First-principles data

Task: estimate the MACE-MPA-0 (machine-learned potential) result for zinc blende HgSe (-1% uniaxial strain along [111]).
Answer: E(ε) − E(0) 0.512 meV per atom and uniaxial normal stress (compression negative) -0.521 GPa

Task: estimate the HSE12s+SOC result for Ga5Al2P3Sb4 in R3m (+1.5% biaxial strain in the (0001) plane).
Answer: E(ε) − E(0) 5.043 meV per atom and average in-plane stress (tensile positive) 2.095 GPa

Q: What does r2SCANh give for ScInS2 in P63/mmc (-4.5% biaxial strain in the (0001) plane)?
A: The E(ε) − E(0) is 35.48 meV per atom and the average in-plane stress (tensile positive) is -6.026 GPa.

Task: estimate the PET-MAD-S 1.6 (machine-learned potential) result for ordered Sn0.9Si0.1 in R3m (+1% biaxial strain in the (0001) plane).
Answer: E(ε) − E(0) 1.821 meV per atom and average in-plane stress (tensile positive) 0.851 GPa

Q: What does PBEsol give for ZnCdSn3O8 in Cm (+1.5% uniaxial strain along [010], other dimensions held)?
A: The E(ε) − E(0) is 2.448 meV per atom and the uniaxial normal stress (compression negative) is 3.969 GPa.

Q: What does r²SCAN give for ordered AlP0.5Sb0.5 in R3m (+1.2% biaxial strain in the (0001) plane)?
A: The E(ε) − E(0) is 3.242 meV per atom and the average in-plane stress (tensile positive) is 1.727 GPa.

Q: What does SevenNet-l3i5 (machine-learned potential) give for cubic BaSi2 (+1.5% uniaxial strain along [001])?
A: The E(ε) − E(0) is 0.377 meV per atom and the uniaxial normal stress (compression negative) is 0.317 GPa.

Q: What does r2SCAN+rVV10 give for ZrW2S5Se in Cm (+1.5% biaxial strain in the (001) plane)?
A: The E(ε) − E(0) is 3.343 meV per atom and the average in-plane stress (tensile positive) is 1.705 GPa.

Task: estimate the PBEsol result for wurtzite InN in P6_3mc (+3.6% shear strain between [1-100] and [11-20]).
Answer: E(ε) − E(0) 3.328 meV per atom and shear component of the stress tensor 1.939 GPa

Task: estimate the LDA result for chalcopyrite MgSiN2 (+3% biaxial strain in the (001) plane, other dimensions held).
Answer: E(ε) − E(0) 22.85 meV per atom and average in-plane stress (tensile positive) 11.34 GPa

Task: estimate the rVV10 result for H4SnP2F2 in C2/m (-1% biaxial strain in the (001) plane).
Answer: E(ε) − E(0) 0.572 meV per atom and average in-plane stress (tensile positive) -0.644 GPa

Task: estimate the HSE06 result for hcp Au in P6_3/mmc (-1% uniaxial strain along [11-20]) (remark: doubtful: the k-mesh, or the interpolation on it, may be too coarse).
Answer: E(ε) − E(0) -0.992 meV per atom and uniaxial normal stress (compression negative) 0.754 GPa

Task: estimate the PBEsol result for RbMgBi in P4/nmm (-2.25% biaxial strain in the (110) plane).
Answer: E(ε) − E(0) 5.412 meV per atom and average in-plane stress (tensile positive) -1.144 GPa

Task: estimate the PET-MAD-S 1.6 (machine-learned potential) result for zinc blende ZnTe (+1.6% uniaxial strain along [111], other dimensions held).
Answer: E(ε) − E(0) 2.101 meV per atom and uniaxial normal stress (compression negative) 1.423 GPa

Q: What does rigid-ion Morse (force field) give for MgSnO3 in P2_1/m (-2.4% uniaxial strain along [010])?
A: The E(ε) − E(0) is 5.237 meV per atom and the uniaxial normal stress (compression negative) is -5.421 GPa.

Q: What does EAM (force field) give for Ti2TaW5 in C2/m (+1.5% biaxial strain in the (001) plane)?
A: The E(ε) − E(0) is 8.962 meV per atom and the average in-plane stress (tensile positive) is 5.664 GPa.

Q: What does PET-OMat-S+D3(BJ) (machine-learned potential) give for YScAl2N4 in C2/m (+4.5% biaxial strain in the (001) plane, other dimensions held)?
A: The E(ε) − E(0) is 58.06 meV per atom and the average in-plane stress (tensile positive) is 17.52 GPa.

Task: estimate the LDA result for KNaCu2Se2 in P-3m1 (-1% biaxial strain in the (0001) plane).
Answer: E(ε) − E(0) 2.189 meV per atom and average in-plane stress (tensile positive) -1.793 GPa

Q: What does PBEsol give for In2ZrF6 in C2/m (-1% uniaxial strain along [100])?
A: The E(ε) − E(0) is 0.152 meV per atom and the uniaxial normal stress (compression negative) is -0.271 GPa.

Task: estimate the CHGNet 0.3.0 (machine-learned potential) result for V2MoO8 in Cmm2 (+2% biaxial strain in the (001) plane).
Answer: E(ε) − E(0) 9.257 meV per atom and average in-plane stress (tensile positive) 5.163 GPa

Task: estimate the PET-MAD-S 1.6 (machine-learned potential) result for Ba6S5Te in C2/m (+4.5% shear strain between [001] and [010]).
Answer: E(ε) − E(0) 5.202 meV per atom and shear component of the stress tensor 1.084 GPa

Task: estimate the LDA result for GaAlS2Se in Cm (-2.4% uniaxial strain along [010]).
Answer: E(ε) − E(0) 4.139 meV per atom and uniaxial normal stress (compression negative) -2.479 GPa

Task: estimate the r²SCAN result for KTaO3 in Pm-3m (-2% uniaxial strain along [111]).
Answer: E(ε) − E(0) 4.456 meV per atom and uniaxial normal stress (compression negative) -5.611 GPa

Q: What does r²SCAN give for ordered ZnGeP1.5Sb0.5 in C2 (-1.2% uniaxial strain along [010])?
A: The E(ε) − E(0) is 0.846 meV per atom and the uniaxial normal stress (compression negative) is -1.027 GPa.